First-principles data

compound; symmetry; system; method; remark; result
monoclinic barium magnesium disilicate (Ba2MgSi2O7); C2/c; holes; r²SCAN + SOC; -; "thermoelectric power (TEP) at 900 K with doping of 1e+18 per cubic centimetre 822 μV K⁻¹; thermoelectric power (TEP) at 900 K with doping of 1e+19 per cubic centimetre 624 μV K⁻¹; thermoelectric power (TEP) at 900 K with doping of 1e+20 per cubic centimetre 426 μV K⁻¹; thermoelectric power (TEP) at 900 K with doping of 1e+21 per cubic centimetre 230 μV K⁻¹"
3C-silicon carbide; F-43m; holes; HSE06 + SOC; -; "thermoelectric power (TEP) at 900 K with doping of 1e+18 per cubic centimetre 760 μV K⁻¹; thermoelectric power (TEP) at 900 K with doping of 1e+19 per cubic centimetre 562 μV K⁻¹; thermoelectric power (TEP) at 900 K with doping of 1e+20 per cubic centimetre 364 μV K⁻¹; thermoelectric power (TEP) at 900 K with doping of 1e+21 per cubic centimetre 175 μV K⁻¹"
monoclinic ordered Sr1.25Ca0.75Si; Pm; electrons; HSE06 + SOC; -; "thermoelectric power (TEP) at 900 K with doping of 1e+18 per cubic centimetre -443 μV K⁻¹; thermoelectric power (TEP) at 900 K with doping of 1e+19 per cubic centimetre -329 μV K⁻¹; thermoelectric power (TEP) at 900 K with doping of 1e+20 per cubic centimetre -169 μV K⁻¹; thermoelectric power (TEP) at 900 K with doping of 1e+21 per cubic centimetre -92 μV K⁻¹"
GaGeAsS; P3m1; electrons; HSE06 + SOC; -; "thermoelectric power (TEP) at 900 K with doping of 1e+18 per cubic centimetre -691 μV K⁻¹; thermoelectric power (TEP) at 900 K with doping of 1e+19 per cubic centimetre -493 μV K⁻¹; thermoelectric power (TEP) at 900 K with doping of 1e+20 per cubic centimetre -300 μV K⁻¹; thermoelectric power (TEP) at 900 K with doping of 1e+21 per cubic centimetre -129 μV K⁻¹"
AuAsSe; Pca21; electrons; HSE06 + SOC; -; "thermoelectric power (TEP) at 900 K with doping of 1e+18 per cubic centimetre -231 μV K⁻¹; thermoelectric power (TEP) at 900 K with doping of 1e+19 per cubic centimetre -359 μV K⁻¹; thermoelectric power (TEP) at 900 K with doping of 1e+20 per cubic centimetre -190 μV K⁻¹; thermoelectric power (TEP) at 900 K with doping of 1e+21 per cubic centimetre -80 μV K⁻¹"
monoclinic ZnScF5 (zinc scandium fluoride); C2/c; electrons; r²SCAN + SOC; -; "thermoelectric power (TEP) at 900 K with doping of 1e+18 per cubic centimetre -683 μV K⁻¹; thermoelectric power (TEP) at 900 K with doping of 1e+19 per cubic centimetre -485 μV K⁻¹; thermoelectric power (TEP) at 900 K with doping of 1e+20 per cubic centimetre -294 μV K⁻¹; thermoelectric power (TEP) at 900 K with doping of 1e+21 per cubic centimetre -140 μV K⁻¹"
Ca3GaN3; P63/m; electrons; HSE06 + SOC; -; "thermoelectric power (TEP) at 900 K with doping of 1e+18 per cubic centimetre -472 μV K⁻¹; thermoelectric power (TEP) at 900 K with doping of 1e+19 per cubic centimetre -278 μV K⁻¹; thermoelectric power (TEP) at 900 K with doping of 1e+20 per cubic centimetre -112 μV K⁻¹"
orthorhombic SrYCuTe2Se; Cmcm; holes; HSE06 + SOC; -; "thermoelectric power (TEP) at 900 K with doping of 1e+18 per cubic centimetre 598 μV K⁻¹; thermoelectric power (TEP) at 900 K with doping of 1e+19 per cubic centimetre 406 μV K⁻¹; thermoelectric power (TEP) at 900 K with doping of 1e+20 per cubic centimetre 224 μV K⁻¹; thermoelectric power (TEP) at 900 K with doping of 1e+21 per cubic centimetre 79 μV K⁻¹"
BaGaH5; P21; electrons; HSE06 + SOC; -; "thermoelectric power (TEP) at 900 K with doping of 1e+18 per cubic centimetre -647 μV K⁻¹; thermoelectric power (TEP) at 900 K with doping of 1e+19 per cubic centimetre -449 μV K⁻¹; thermoelectric power (TEP) at 900 K with doping of 1e+20 per cubic centimetre -255 μV K⁻¹; thermoelectric power (TEP) at 900 K with doping of 1e+21 per cubic centimetre -94 μV K⁻¹"
triclinic C5H12CuIN2S; P-1; holes; HSE06 + SOC; -; "thermoelectric power (TEP) at 900 K with doping of 1e+18 per cubic centimetre 778 μV K⁻¹; thermoelectric power (TEP) at 900 K with doping of 1e+19 per cubic centimetre 579 μV K⁻¹; thermoelectric power (TEP) at 900 K with doping of 1e+20 per cubic centimetre 381 μV K⁻¹; thermoelectric power (TEP) at 900 K with doping of 1e+21 per cubic centimetre 179 μV K⁻¹"
rhombohedral NaSr3BiO6 (sodium strontium bismuth oxide); R-3c; electrons; r²SCAN + SOC; -; "thermoelectric power (TEP) at 900 K with doping of 1e+18 per cubic centimetre -550 μV K⁻¹; thermoelectric power (TEP) at 900 K with doping of 1e+19 per cubic centimetre -353 μV K⁻¹; thermoelectric power (TEP) at 900 K with doping of 1e+20 per cubic centimetre -170 μV K⁻¹; thermoelectric power (TEP) at 900 K with doping of 1e+21 per cubic centimetre -47 μV K⁻¹"
LaCuOTe; P4/nmm; holes; HSE06 + SOC; -; "thermoelectric power (TEP) at 900 K with doping of 1e+18 per cubic centimetre 608 μV K⁻¹; thermoelectric power (TEP) at 900 K with doping of 1e+19 per cubic centimetre 411 μV K⁻¹; thermoelectric power (TEP) at 900 K with doping of 1e+20 per cubic centimetre 226 μV K⁻¹; thermoelectric power (TEP) at 900 K with doping of 1e+21 per cubic centimetre 95 μV K⁻¹"
monoclinic rubidium tetrachloroaurate (RbAuCl4); C2/c; electrons; r²SCAN + SOC; The electrons are so heavy that they may hop rather than move in bands, which the calculation assumes; "thermoelectric power (TEP) at 900 K with doping of 1e+18 per cubic centimetre -806 μV K⁻¹; thermoelectric power (TEP) at 900 K with doping of 1e+19 per cubic centimetre -607 μV K⁻¹; thermoelectric power (TEP) at 900 K with doping of 1e+20 per cubic centimetre -408 μV K⁻¹; thermoelectric power (TEP) at 900 K with doping of 1e+21 per cubic centimetre -203 μV K⁻¹"
hexagonal TbAuGe (terbium gold germanide); P63mc; holes; r²SCAN + SOC; The undoped crystal's own electrons and holes change the coefficient by 10 μV/K or more up to 10²⁰ per cm³ at 300 K, up to 10²⁰ at 600 K and up to 10²⁰ at 900 K, and the second set's often at heavier doping and lower temperature too. Those values, of which some even have their sign reversed, hang on the overlap, and on giving electrons and holes the same relaxation time. r2SCAN can close a real gap. In the DFT code and without spin-orbit coupling, HSE06 gives these bands no gap; "thermoelectric power (TEP) at 900 K with doping of 1e+18 per cubic centimetre -13 μV K⁻¹; thermoelectric power (TEP) at 900 K with doping of 1e+19 per cubic centimetre -12 μV K⁻¹; thermoelectric power (TEP) at 900 K with doping of 1e+20 per cubic centimetre -2 μV K⁻¹; thermoelectric power (TEP) at 900 K with doping of 1e+21 per cubic centimetre 44 μV K⁻¹"
hexagonal Ca6AlN5 (calcium aluminum nitride); P63/mcm; holes; r²SCAN + SOC; The undoped crystal's own electrons and holes change the coefficient by 10 μV/K or more up to 10¹⁹ per cm³ at 900 K, and the second set's often at heavier doping and lower temperature too. Those values, of which some even have their sign reversed, hang on the gap, and on giving electrons and holes the same relaxation time. r2SCAN usually makes a gap too narrow. HSE06 gives these bands a gap of 1.50 eV; "thermoelectric power (TEP) at 900 K with doping of 1e+18 per cubic centimetre -316 μV K⁻¹; thermoelectric power (TEP) at 900 K with doping of 1e+19 per cubic centimetre 524 μV K⁻¹; thermoelectric power (TEP) at 900 K with doping of 1e+20 per cubic centimetre 404 μV K⁻¹; thermoelectric power (TEP) at 900 K with doping of 1e+21 per cubic centimetre 212 μV K⁻¹"
monoclinic Sr2P2Se6; P21/c; holes; HSE06 + SOC; -; "thermoelectric power (TEP) at 900 K with doping of 1e+18 per cubic centimetre 755 μV K⁻¹; thermoelectric power (TEP) at 900 K with doping of 1e+19 per cubic centimetre 557 μV K⁻¹; thermoelectric power (TEP) at 900 K with doping of 1e+20 per cubic centimetre 359 μV K⁻¹; thermoelectric power (TEP) at 900 K with doping of 1e+21 per cubic centimetre 163 μV K⁻¹"
monoclinic ordered In0.5Ga0.5F2; C2/c; electrons; HSE06 + SOC; -; "thermoelectric power (TEP) at 900 K with doping of 1e+18 per cubic centimetre -607 μV K⁻¹; thermoelectric power (TEP) at 900 K with doping of 1e+19 per cubic centimetre -411 μV K⁻¹; thermoelectric power (TEP) at 900 K with doping of 1e+20 per cubic centimetre -237 μV K⁻¹; thermoelectric power (TEP) at 900 K with doping of 1e+21 per cubic centimetre -124 μV K⁻¹"
hexagonal Al4SiC4; -; holes; HSE06 + SOC; -; "thermoelectric power (TEP) at 900 K with doping of 1e+18 per cubic centimetre 766 μV K⁻¹; thermoelectric power (TEP) at 900 K with doping of 1e+19 per cubic centimetre 567 μV K⁻¹; thermoelectric power (TEP) at 900 K with doping of 1e+20 per cubic centimetre 368 μV K⁻¹; thermoelectric power (TEP) at 900 K with doping of 1e+21 per cubic centimetre 168 μV K⁻¹"
InAsSe; Pnma; holes; r²SCAN + SOC; The undoped crystal's own electrons and holes change the coefficient by 10 μV/K or more up to 10¹⁸ per cm³ at 900 K, and the second set's often at heavier doping and lower temperature too. Those values hang on the gap, and on giving electrons and holes the same relaxation time. r2SCAN usually makes a gap too narrow. HSE06 gives these bands a gap of 1.22 eV; "thermoelectric power (TEP) at 900 K with doping of 1e+18 per cubic centimetre 409 μV K⁻¹; thermoelectric power (TEP) at 900 K with doping of 1e+19 per cubic centimetre 492 μV K⁻¹; thermoelectric power (TEP) at 900 K with doping of 1e+20 per cubic centimetre 301 μV K⁻¹; thermoelectric power (TEP) at 900 K with doping of 1e+21 per cubic centimetre 117 μV K⁻¹"
Ti(TeO3)2; P21/c; electrons; r²SCAN + SOC; -; "thermoelectric power (TEP) at 900 K with doping of 1e+18 per cubic centimetre -766 μV K⁻¹; thermoelectric power (TEP) at 900 K with doping of 1e+19 per cubic centimetre -568 μV K⁻¹; thermoelectric power (TEP) at 900 K with doping of 1e+20 per cubic centimetre -371 μV K⁻¹; thermoelectric power (TEP) at 900 K with doping of 1e+21 per cubic centimetre -183 μV K⁻¹"
tetragonal barium tetrafluorostannate; -; holes; r²SCAN + SOC; -; "thermoelectric power (TEP) at 900 K with doping of 1e+18 per cubic centimetre 820 μV K⁻¹; thermoelectric power (TEP) at 900 K with doping of 1e+19 per cubic centimetre 621 μV K⁻¹; thermoelectric power (TEP) at 900 K with doping of 1e+20 per cubic centimetre 423 μV K⁻¹; thermoelectric power (TEP) at 900 K with doping of 1e+21 per cubic centimetre 223 μV K⁻¹"
orthorhombic PbSbO2Cl; Cmcm; electrons; HSE06 + SOC; -; "thermoelectric power (TEP) at 900 K with doping of 1e+18 per cubic centimetre -507 μV K⁻¹; thermoelectric power (TEP) at 900 K with doping of 1e+19 per cubic centimetre -311 μV K⁻¹; thermoelectric power (TEP) at 900 K with doping of 1e+20 per cubic centimetre -137 μV K⁻¹"
monoclinic rubidium pentahydrogen diphosphate (RbH5P2O8); C2/c; electrons; HSE06 + SOC; -; "thermoelectric power (TEP) at 900 K with doping of 1e+18 per cubic centimetre -550 μV K⁻¹; thermoelectric power (TEP) at 900 K with doping of 1e+19 per cubic centimetre -354 μV K⁻¹; thermoelectric power (TEP) at 900 K with doping of 1e+20 per cubic centimetre -169 μV K⁻¹"
HgTeO3; P-1; electrons; r²SCAN + SOC; -; "thermoelectric power (TEP) at 900 K with doping of 1e+18 per cubic centimetre -712 μV K⁻¹; thermoelectric power (TEP) at 900 K with doping of 1e+19 per cubic centimetre -514 μV K⁻¹; thermoelectric power (TEP) at 900 K with doping of 1e+20 per cubic centimetre -318 μV K⁻¹; thermoelectric power (TEP) at 900 K with doping of 1e+21 per cubic centimetre -132 μV K⁻¹"
monoclinic ordered MgTe0.5Se0.5; Cm; electrons; HSE06 + SOC; -; "thermoelectric power (TEP) at 900 K with doping of 1e+18 per cubic centimetre -443 μV K⁻¹; thermoelectric power (TEP) at 900 K with doping of 1e+19 per cubic centimetre -252 μV K⁻¹; thermoelectric power (TEP) at 900 K with doping of 1e+20 per cubic centimetre -118 μV K⁻¹"
triclinic PbC12N4H10Cl2; P-1; electrons; HSE06 + SOC; -; "thermoelectric power (TEP) at 900 K with doping of 1e+18 per cubic centimetre -713 μV K⁻¹; thermoelectric power (TEP) at 900 K with doping of 1e+19 per cubic centimetre -514 μV K⁻¹; thermoelectric power (TEP) at 900 K with doping of 1e+20 per cubic centimetre -315 μV K⁻¹; thermoelectric power (TEP) at 900 K with doping of 1e+21 per cubic centimetre -110 μV K⁻¹"
ThCuPO; P4/nmm; holes; r²SCAN + SOC; The undoped crystal's own electrons and holes change the coefficient by 10 μV/K or more up to 10²⁰ per cm³ at 300 K, up to 10²⁰ at 600 K and up to 10²⁰ at 900 K, and the second set's often at heavier doping and lower temperature too. Those values hang on the overlap, and on giving electrons and holes the same relaxation time. r2SCAN can close a real gap; "thermoelectric power (TEP) at 900 K with doping of 1e+18 per cubic centimetre 3 μV K⁻¹; thermoelectric power (TEP) at 900 K with doping of 1e+19 per cubic centimetre 7 μV K⁻¹; thermoelectric power (TEP) at 900 K with doping of 1e+20 per cubic centimetre 37 μV K⁻¹; thermoelectric power (TEP) at 900 K with doping of 1e+21 per cubic centimetre 61 μV K⁻¹"
monoclinic SnBS3; P21/c; holes; r²SCAN + SOC; -; "thermoelectric power (TEP) at 900 K with doping of 1e+18 per cubic centimetre 786 μV K⁻¹; thermoelectric power (TEP) at 900 K with doping of 1e+19 per cubic centimetre 588 μV K⁻¹; thermoelectric power (TEP) at 900 K with doping of 1e+20 per cubic centimetre 390 μV K⁻¹; thermoelectric power (TEP) at 900 K with doping of 1e+21 per cubic centimetre 195 μV K⁻¹"
hexagonal intermetallic YMgAl; P-62m; electrons; HSE06 + SOC; -; "thermoelectric power (TEP) at 900 K with doping of 1e+18 per cubic centimetre -22 μV K⁻¹; thermoelectric power (TEP) at 900 K with doping of 1e+19 per cubic centimetre -22 μV K⁻¹; thermoelectric power (TEP) at 900 K with doping of 1e+20 per cubic centimetre -25 μV K⁻¹; thermoelectric power (TEP) at 900 K with doping of 1e+21 per cubic centimetre -39 μV K⁻¹"
rocksalt cadmium sulfide; Fm-3m; holes; r²SCAN + SOC; The undoped crystal's own electrons and holes change the coefficient by 10 μV/K or more up to 10¹⁸ per cm³ at 600 K and up to 10¹⁹ at 900 K, and the second set's often at heavier doping and lower temperature too. Those values, of which some even have their sign reversed, hang on the gap, and on giving electrons and holes the same relaxation time. r2SCAN usually makes a gap too narrow. HSE06 gives these bands a gap of 1.23 eV; "thermoelectric power (TEP) at 900 K with doping of 1e+18 per cubic centimetre -14 μV K⁻¹; thermoelectric power (TEP) at 900 K with doping of 1e+19 per cubic centimetre 470 μV K⁻¹; thermoelectric power (TEP) at 900 K with doping of 1e+20 per cubic centimetre 439 μV K⁻¹; thermoelectric power (TEP) at 900 K with doping of 1e+21 per cubic centimetre 243 μV K⁻¹"
monoclinic CaTa2O3(PO4)2; C2/c; electrons; r²SCAN + SOC; -; "thermoelectric power (TEP) at 900 K with doping of 1e+18 per cubic centimetre -771 μV K⁻¹; thermoelectric power (TEP) at 900 K with doping of 1e+19 per cubic centimetre -573 μV K⁻¹; thermoelectric power (TEP) at 900 K with doping of 1e+20 per cubic centimetre -375 μV K⁻¹; thermoelectric power (TEP) at 900 K with doping of 1e+21 per cubic centimetre -177 μV K⁻¹"
claudetite (arsenic trioxide); -; electrons; r²SCAN + SOC; -; "thermoelectric power (TEP) at 900 K with doping of 1e+18 per cubic centimetre -707 μV K⁻¹; thermoelectric power (TEP) at 900 K with doping of 1e+19 per cubic centimetre -509 μV K⁻¹; thermoelectric power (TEP) at 900 K with doping of 1e+20 per cubic centimetre -314 μV K⁻¹; thermoelectric power (TEP) at 900 K with doping of 1e+21 per cubic centimetre -140 μV K⁻¹"